tetragonal Ni₂RhV [P4/mmm] was studied in DFT-LDA, where its calculated band gap E_g equals 0.00 eV. Within r2SCAN+D3(BJ)-ATM, the (010) surface of Cs4RhO4 [C2/m] (6.6 Å film) is found to have a calculated band gap E_g of 1.24 eV. Within HSE12, a 2D sheet of monoclinic GaInSe₃ [P2₁/m] (4-layer) is found to have a calculated band gap E_g of 2.06 eV. Within HSE, a (101̄1)-oriented rhombohedral RbBS₂ surface [R3̄c] (11.2 Å slab) is found to have a calculated band gap E_g of 3.52 eV. a (110)-oriented tetragonal MoTaN surface [P4/nmm] (10.8 Å slab) was studied in HSE, where its calculated band gap E_g equals 0.00 eV. a (101̄0)-oriented hexagonal CoWGe surface [P6̄2m] (15.6 Å slab) was studied in r2SCAN+rVV10, where its calculated band gap E_g equals 0.00 eV. a (101)-oriented tetragonal NiMo₄Ta₅ surface [P4/mmm] (9.4 Å slab) was studied in vdW-DF2, where its calculated band gap E_g equals 0.00 eV. a (112̄0)-oriented hexagonal SnAuBa surface [P6̄m2] (12.2 Å slab) was studied in SG4, where its calculated band gap E_g equals 0.00 eV. Within HSE06+D3(BJ), a 2D sheet of rhombohedral Bi₃Te₄ [R3̄m] (2-layer) is found to have a calculated band gap E_g of 0.00 eV. Within GW (G0W0 from r2SCAN), a (110)-oriented cubic CaSrSi surface [F4̄3m] (12.9 Å slab) is found to have a calculated band gap E_g of 1.00 eV. Within HSE, monoclinic Au₃GaY₄ [Cm] is found to have a calculated band gap E_g of 0.00 eV. PbSnSe2 [C2/m] was studied in DFT-LDA, where its calculated band gap E_g equals 0.00 eV.